DFT results

Mg1 Mn2 Rh3(101) surface (P4/mmm), thickness t = 11.4 Å by HSE -> DOS within ~0.2 eV of E_F 0.398 states/eV per atom, spin polarization around the Fermi energy 25.46 %, largest local magnetic moment (spin contribution) 4.389 μB
Ti4C2AsP (P-6m2), (11-20) surface, 4.7 Å film by LDA -> E_vac − E_F 4.2 eV
Br2 Hg1 (P-3m1), two-dimensional structure, 4-layer stack by r²SCAN+rVV10 -> electron affinity (EA) 5.2 eV
Pd2 Sb1 Y1 (P6₃/mmc) by GGA-PBEsol -> stiffness matrix element C33 155.8 GPa, stiffness matrix element C44 39.41 GPa, polycrystalline Poisson's ratio ν (Hill average) 0.347, v_L (polycrystal) 4.436 km s⁻¹, speed of sound (shear waves, polycrystal) 2.149 km s⁻¹, Debye temperature from elastic constants 266.5 K
Bi4 Sb1 Y5 (Immm), neutral H interstitial, 30-atom simulation cell by r²SCAN -> maximum host-atom displacement Δr_max 0.308 Å
La2Pd4GaAl3 (C222), neutral Al vacancy (4-fold site), 30-atom cell, from the pure elements by r²SCAN -> E_form 1.7 eV
Cs2GeF2Cl4 (I4/mmm) by PET-MAD-S 1.6 (machine-learned potential) -> formation energy from the elements -2.1 eV per atom
Hf1 S6 Ti1 Zr1 (P3m1) by r²SCAN+D3(BJ) -> lattice parameter a 3.582 Å, cell length c 17.39 Å
Cd1 Cu4 Hg1 Sn2 Te8 (Amm2) by r²SCAN -> volume per atom 30 Å^3/atom
La3Sb (Pm-3m) by GGA-PBEsol -> DOS within ~0.4 eV of E_F 1.133 states/eV per atom
Al2 O6 Pb1 Zr1(11-20) surface (P-3m1), thickness t = 6.9 Å by r²SCAN+rVV10 -> computed band gap E_g 1.7 eV
S2 Si1 (P2₁/c), Bi on the Si site, 1/12 substitution by PBEsol+D3(BJ) -> net magnetic moment of the simulation cell (spin only) 0.999 μB, largest local magnetic moment (spin contribution) 0.183 μB
pyrochlore Y₂V₂O₇, Hf on the vanadium site, 1/8 substitution by r²SCAN -> lattice parameter a 10.05 Å, average of the 6 shortest interatomic distances from the doping site 2.059 Å, per-atom volume change ΔV/V_0 1.770 %
In3 Ni1 Si2 Y3 (P31m), neutral Ni antisite on the In site, supercell size: 27 atoms, reference: pure elements by LDA (remark: doubtful: it includes the strain energy of another functional's geometry) -> E_form 0.5 eV
cubic BaMoO₃, Na on the Ba site, 25% Na doping by GGA-PBEsol -> DOS within ~0.4 eV of E_F 0.334 states/eV per atom
Ir3Al4 (R-3m), (0001) surface, 13.5 Å film by r²SCAN -> mean nearest-neighbour distance 2.508 Å, slab thickness between the outermost nuclei 11.71 Å, minimum distance between any two atoms 2.481 Å